Simulation summary

Q: What does HSE06 ΔSCF on r2SCAN+rVV10 geometries give for a surface Hf atom (bonded to 5 O and N, and to O of the adsorbate; 1.1 Å below the adsorbate-free surface's top heavy atom) beside intact adsorbed hexafluoroacetylacetone (enol) on aminated monoclinic HfO2(001), with 3.8 bridging NH2 and 3.8 bridging OH per nm² (coverage 0.95 per nm²) (remark: its lab check passed, but had no case like this; the surface is metastable, as it has a lower form; its calibration, in a metal, may not carry over; at best metastable, as a reacted form is lower; a bond of the surface opens; less sure for a transition metal in a compound)?
A: The Hf 4f7/2 core-level binding energy (CLBE, from the surface's pre-adsorption vacuum level, aligned to one measured peak) is 20.67 eV.